DFT results

GGA-PBEsol predicts that BaSrBeAs2 (Cmc21) has a formation energy of -0.88 eV/atom.
HSE06 gives LaYMo2B2N2 (P4mm) (remark: doubtful: it includes the strain energy of another functional's geometry) a formation energy of -0.90 eV/atom.
r²SCAN predicts that wurtzite LaN (P63mc) has a formation energy of -1.57 eV/atom. Measurements on LaN (NaCl type, Fm-3m) find a formation enthalpy of -72 kcal/mol.
MACE-MPA-0 (machine-learned potential) predicts that CdMg2Ti (P4/mmm) (remark: not the ground state) has a formation energy of 0.04 eV/atom.
r2SCAN-L gives AgBiCa (F-43m) a formation energy of -0.56 eV/atom.
r²SCAN predicts that Zr4NiCu (Cmmm) has a formation energy of -0.18 eV/atom.
PET-OMat-S (machine-learned potential) gives C3Ta2WZr (R3m) a formation energy of -0.53 eV/atom.
r2SCAN+rVV10+SOC gives Au2InZr3 (P4/mmm) a formation energy of -0.54 eV/atom.